Calculated properties

With r2SCAN-D4/SMD//B3LYP-D4, we obtain for Ge–Se bond cleavage in GeH2(OH)-SeGeH3 (a cluster model of GeSe) by HF in aqueous solution (plus 3 explicit H2O, etchant conc. 1 M, proceeding associatively) (remark: this method missed its lab check) a Gibbs energy barrier at 25 °C (largest rise from the reactants or any minimum reached first) of 60.5 kJ/mol and a log10 of the Eyring rate per bond in s⁻¹ (25 °C, 1 mol/L of etchant) of 2.2.
With r2SCAN+rVV10, we obtain for HfO2 (polar orthorhombic, No. 29) doped with La on 12.5% of cation sites and F on 6.25% of anion sites (0 GPa, Hf28La4O60F4 quasirandom supercell, single configuration) (remark: not checked against measurements) a Hill bulk modulus of 207 GPa and a Hill shear modulus of 98 GPa.
Calculations on the precursor complex in the gas-phase ligand metathesis of Hf(CH3O)4 with Zn(C2H5)2 giving Hf(C2H5)(CH3O)3 and Zn(C2H5)(CH3O) (spin singlet) with r2SCAN-D4//ωB97X-D3(BJ) (remark: not checked against measurements) yield an enthalpy at 298 K relative to the separated reactants of -42.9 kJ/mol.
Calculations on Al(Zr)-Ta(Hf) in hafnium zirconate (HfZrO4) (space group Pc, No. 7) (polar orthorhombic phase, Hf and Zr in alternate (001) planes, charge -1, spin 1/2, about C1 symmetry, nucleus: Zr with 7 O at 2.05 to 2.31 Å, 3.43 Å from the atom with the most spin) with PBEsol on HSE06 geometries yield a net spin on the atom (in its Voronoi cell) of 0.015 electrons.
With HSE06 on r2SCAN geometries, we obtain for an O atom (bonded to 2 In and 1 Ga; 2.57 Å from the defect) at two interstitial H from a split H2 (charge 0; as one H on metal and a hydroxyl; the metals nearest to either H are In at 1.8 Å, Ga at 2.3 Å, In at 2.7 Å, In at 2.7 Å and In at 2.8 Å) in amorphous ternary oxide containing indium and gallium in a mole ratio of 1 to 1 (remark: such values missed their lab check; a learned potential made the glass) a quadrupole coupling C_Q of ¹⁷O of 5.67 MHz.
Calculations on the etch step (*Si)2SiCl2 → the surface without it + SiCl2(g) (SiCl2 leaving; once the site has reacted with 1 HCl) on (2×1) Si0.5Ge0.5(100) with one chlorine atom chemisorbed on each atom of the surface dimers (at the Si that starts bonded to Cl at 2.06, Cl at 2.07, Si at 2.36 and Si at 2.38 Å, whose 2.36 Å bond breaks, whose 2.38 Å bond breaks, 1.22 nm² cell) with HSE06-D3(BJ)//r2SCAN+rVV10 (remark: includes the strain of a crowded layer; its k-points omit Γ, so the gap may be too wide; one random arrangement of the alloy) yield a calculated gap of the thin slab with its surface states (before the step) of 1.94 eV, a highest occupied level of the slab (before the step, relative to vacuum) of -6.59 eV and a lowest unoccupied level of the slab (before the step, relative to vacuum) of -4.65 eV.
With r2SCAN+rVV10, we obtain for the etch step (*N)2Si(OH)2 + H2O(g) → (*N)Si(OH)3 + *NH (H2O breaking the Si-N back bond; once the site has reacted with 1 H2O; the site also has a dative bond to *NH2) on β-Si3N4(0001) with a mixed termination of 6.0 OH nm⁻² and 6.0 NH nm⁻² (1.50 nm² surface cell) (remark: the surface is metastable, as it has a lower form; charges from the smooth valence density) a Bader charge of the reacting N atom at the transition state of -2.19 e, a Bader charge of the reacting Si atom at the transition state of 3.15 e, a Bader charge of the reacting O atom at the transition state of -1.43 e and a Bader charge of the reacting H atom at the transition state of 0.64 e.
With r2SCAN, we obtain for an O atom (bonded to 3 Ga and 1 Zn; 3.49 Å from the defect) at an O vacancy holding two H (charge 0; as two H on metals; the missing O was bonded to 1 In, 1 Ga and 2 Zn; nearest metals Zn at 1.9 Å, Zn at 2.0 Å, In at 2.2 Å, Ga at 2.3 Å and Ga at 3.6 Å) in amorphous multicomponent oxide with In, Ga and Zn cations in a mole ratio of 1:4:1 (remark: not checked against measurements; a learned potential made the glass; includes a lasting rearrangement of the glass; with the core hole its sign may differ) an initial-state O 1s binding-energy shift (relative to its element's mean in the defect-free film) of 0.55 eV and an initial-state O 1s binding-energy shift (relative to the same atom without the defect) of 0.22 eV.